We ran r2SCAN+rVV10 on AuNb4Te8 (R-3m) and found that its net spin magnetic moment including spin–orbit interaction is 1.61 μB per formula unit.

We ran r2SCAN on Nb6PtAl (Pm-3, No. 200) and found that its net spin magnetic moment including spin–orbit interaction is 0.00 μB per formula unit.

When Rb2KThF8 (I-4m2) is calculated with r2SCAN, the net spin magnetic moment including spin–orbit interaction is 0.99 μB per formula unit.

When Rh5Pt3 (P4/mmm) is calculated with r2SCAN, the net spin magnetic moment including spin–orbit interaction is 0.87 μB per formula unit.